DFT results

When Ta2O5 (tantalum oxide) [Cm] is calculated with r2SCAN meta-GGA, the vibrational Helmholtz energy A_vib at 50 K is 73 meV/atom, the vibrational Helmholtz energy A_vib at 100 K is 71 meV/atom, the vibrational Helmholtz energy A_vib at 200 K is 62 meV/atom, the vibrational Helmholtz energy A_vib at 298 K is 46 meV/atom, the vibrational Helmholtz energy A_vib at 600 K is -37 meV/atom and the vibrational Helmholtz energy A_vib at 1000 K is -202 meV/atom.

We ran r2SCAN meta-GGA on Cu3 Se3 Ta1 Te1 [R3m] and found that its vibrational Helmholtz energy A_vib at 50 K is 26 meV/atom, its vibrational Helmholtz energy A_vib at 100 K is 21 meV/atom, its vibrational Helmholtz energy A_vib at 200 K is -2 meV/atom, its vibrational Helmholtz energy A_vib at 298 K is -35 meV/atom, its vibrational Helmholtz energy A_vib at 600 K is -183 meV/atom and its vibrational Helmholtz energy A_vib at 1000 K is -438 meV/atom.

We ran r2SCAN meta-GGA on Sr4Hf3SnO12 (strontium hafnium tin oxide) [P-1] and found that its vibrational Helmholtz energy A_vib at 50 K is 56 meV/atom, its vibrational Helmholtz energy A_vib at 100 K is 54 meV/atom, its vibrational Helmholtz energy A_vib at 200 K is 42 meV/atom, its vibrational Helmholtz energy A_vib at 298 K is 22 meV/atom, its vibrational Helmholtz energy A_vib at 600 K is -78 meV/atom and its vibrational Helmholtz energy A_vib at 1000 K is -267 meV/atom.

We ran r2SCAN meta-GGA on hexagonal Mn3Sn [P63/mmc] and found that its vibrational Helmholtz energy A_vib at 50 K is 28 meV/atom, its vibrational Helmholtz energy A_vib at 100 K is 24 meV/atom, its vibrational Helmholtz energy A_vib at 200 K is 5 meV/atom, its vibrational Helmholtz energy A_vib at 298 K is -26 meV/atom, its vibrational Helmholtz energy A_vib at 600 K is -163 meV/atom and its vibrational Helmholtz energy A_vib at 1000 K is -405 meV/atom.

We ran r²SCAN+rVV10 on SrAs3 (strontium arsenide) [C2/m] and found that its vibrational Helmholtz energy A_vib at 50 K is 26 meV/atom, its vibrational Helmholtz energy A_vib at 100 K is 21 meV/atom, its vibrational Helmholtz energy A_vib at 200 K is -2 meV/atom, its vibrational Helmholtz energy A_vib at 298 K is -36 meV/atom, its vibrational Helmholtz energy A_vib at 600 K is -184 meV/atom and its vibrational Helmholtz energy A_vib at 1000 K is -439 meV/atom.

When chalcopyrite CuGaS2 is calculated with r2SCAN meta-GGA, the vibrational Helmholtz energy A_vib at 50 K is 40 meV/atom, the vibrational Helmholtz energy A_vib at 100 K is 37 meV/atom, the vibrational Helmholtz energy A_vib at 200 K is 21 meV/atom, the vibrational Helmholtz energy A_vib at 298 K is -5 meV/atom, the vibrational Helmholtz energy A_vib at 600 K is -124 meV/atom and the vibrational Helmholtz energy A_vib at 1000 K is -342 meV/atom.

We ran r2SCAN meta-GGA on BiAsO4 [I41/a] and found that its vibrational Helmholtz energy A_vib at 50 K is 66 meV/atom, its vibrational Helmholtz energy A_vib at 100 K is 64 meV/atom, its vibrational Helmholtz energy A_vib at 200 K is 52 meV/atom, its vibrational Helmholtz energy A_vib at 298 K is 33 meV/atom, its vibrational Helmholtz energy A_vib at 600 K is -61 meV/atom and its vibrational Helmholtz energy A_vib at 1000 K is -242 meV/atom.

When Ca2 Cl1 N1 [R-3m] is calculated with r2SCAN meta-GGA, the vibrational Helmholtz energy A_vib at 50 K is 44 meV/atom, the vibrational Helmholtz energy A_vib at 100 K is 43 meV/atom, the vibrational Helmholtz energy A_vib at 200 K is 30 meV/atom, the vibrational Helmholtz energy A_vib at 298 K is 9 meV/atom, the vibrational Helmholtz energy A_vib at 600 K is -99 meV/atom and the vibrational Helmholtz energy A_vib at 1000 K is -299 meV/atom.